DFT results

DFT-r2SCAN predicts that Sc3RhNi2SiGe2 (Amm2) has a density of 6.303 g/cm³, a mean distance to the nearest neighbour of 2.545 Å, a lattice constant a of 3.831 Å, a lattice constant b of 11.12 Å, a lattice constant c of 6.538 Å and a mean distance from Ge to its 9 nearest neighbours of 2.665 Å.
DFT-PBEsol predicts that KNa3OBr2 (Immm) has a density of 2.752 g/cm³, a mean distance to the nearest neighbour of 2.472 Å, a lattice constant a of 4.510 Å, a lattice constant b of 5.106 Å, a lattice constant c of 14.88 Å and a mean distance from K to its nearest neighbour of 2.553 Å.
DFT-r2SCAN gives monoclinic CdZnMgS2Se (Cc, no. 9) a density of 4.075 g/cm³, a mean distance to the nearest neighbour of 2.412 Å, a lattice constant a of 12.24 Å, a lattice constant b of 7.006 Å, a lattice constant c of 6.562 Å and a β of the conventional cell of 90.09 °.
DFT-r2SCAN predicts that triclinic CoZnMg2F8 (P-1, no. 2) has a density of 4.033 g/cm³, a mean distance to the nearest neighbour of 1.984 Å, a lattice constant a of 4.658 Å, a lattice constant b of 5.576 Å, a lattice constant c of 5.576 Å and a mean distance from Mg to its 6 nearest neighbours of 1.984 Å.
DFT-r2SCAN gives Mn4Al3GaGe4 (I4mm) a density of 6.138 g/cm³, a mean distance to the nearest neighbour of 2.517 Å, a lattice constant a of 5.480 Å, a lattice constant c of 11.91 Å, a mean distance from Ga to its 9 nearest neighbours of 2.666 Å and a mean distance from Al to its 9 nearest neighbours of 2.664 Å.
DFT-HSE06 gives Sc2Ag2CrW3O16 (P-4m2) a density of 5.940 g/cm³, a mean distance to the nearest neighbour of 1.828 Å, a lattice constant a of 7.199 Å, a lattice constant c of 6.286 Å, a mean distance from Cr to its 4 nearest neighbours of 1.635 Å and a mean distance from W to its 4 nearest neighbours of 1.781 Å.
DFT-r2SCAN predicts that orthorhombic Pt3Ru2Cr (Amm2, no. 38) has a density of 16.53 g/cm³, a mean distance to the nearest neighbour of 2.665 Å, a lattice constant a of 4.357 Å, a lattice constant b of 8.161 Å, a lattice constant c of 4.742 Å and a mean distance from Ru to its 12 nearest neighbours of 2.705 Å.
DFT-HSE06 gives monoclinic ordered Ba0.5Sr0.5HfO3 (Pm, no. 6) a density of 5.317 g/cm³, a mean distance to the nearest neighbour of 2.053 Å, a lattice constant a of 5.888 Å, a lattice constant b of 5.683 Å, a lattice constant c of 6.676 Å and a β of the conventional cell of 108.6 °.